DFT results

Within r2SCAN on HSE06 geometries, Cl on O's site next to N on O's site in β-Ga2O3 (space group C2/m) (charge +1, spin 1/2, on the O site with 3 Ga at a mean 1.91 Å and the O site with 3 Ga at a mean 1.87 Å, about C1 symmetry, nucleus: Cl with 3 Ga at 2.28 to 2.41 Å, part of the defect, 3.15 Å from the atom with the most spin) (remark: the isotropic part lacks core polarization; in a test radical the isotropic part was over 25% off the all-electron value) is found to have an isotropic hyperfine parameter A$_{iso}$ of chlorine-35 of -0.16 MHz and a ³⁵Cl dipolar hyperfine constant T (A∥ = a$_{iso}$ + 2T) of 1.40 MHz.
Within DD-PBE0 on HSE06 geometries, interstitial H adjacent to a Cl-for-O substitution in baddeleyite (zirconia) (charge -1, spin 1/2, on the O site with 3 Zr at a mean 2.09 Å, about C1 symmetry, nucleus: Cl with 1 H at 2.42 Å, 4 Zr at 2.44 to 2.85 Å and 3 O at 2.55 to 2.77 Å, part of the defect, 2.47 Å from the atom with the most spin) (remark: the isotropic part lacks core polarization) is found to have an isotropic hyperfine parameter A$_{iso}$ of chlorine-35 of -3.86 MHz and a ³⁵Cl dipolar hyperfine constant T (A∥ = a$_{iso}$ + 2T) of -0.62 MHz.
A Zr-for-Al substitution adjacent to a Cl-for-O substitution in corundum (alumina) (charge +1, spin 1/2, about C1 symmetry, nucleus: Cl with 3 Al at 2.13 to 2.27 Å and 1 Zr at 2.39 Å, part of the defect, 2.39 Å from the atom with the most spin) was studied in PBEsol on HSE06 geometries (remark: the isotropic part lacks core polarization; in a test radical the isotropic part was over 25% off the all-electron value), where its isotropic hyperfine parameter A$_{iso}$ of chlorine-35 equals 0.18 MHz and its ³⁵Cl dipolar hyperfine constant T (A∥ = a$_{iso}$ + 2T) equals 1.17 MHz.